First-principles data

Sn₂TeSeO₁₀ in C2 by HSE06 (remark: doubtful: two programs disagree under PBEsol) → calculated band gap 3.19 eV
BaBi₂ intermetallic in I4₁/amd by HSE06 → calculated band gap 0.00 eV
Mo₁₀B₄AsP in I422 by HSE06 → calculated band gap 0.00 eV
La₃Pd intermetallic in Cmcm, (1 1 0)-oriented surface, 7.3 Å thick by PBEsol → calculated band gap 0.00 eV
WAs₂ (tungsten diarsenide) in Cmc2₁, (1 1 0)-oriented surface, 12.6 Å thick by LDA → calculated band gap 0.00 eV
Li2TlCl3 in Immm by LDA → calculated band gap 3.55 eV
MgLa₂Y intermetallic in C2/m, (1 0 0)-oriented surface, 13.1 Å thick by r²SCAN → calculated band gap 0.00 eV
ScPd₅Zn₄ intermetallic in P4/mmm, (1 1 0)-oriented surface, 6.7 Å thick by HSE06 → calculated band gap 0.00 eV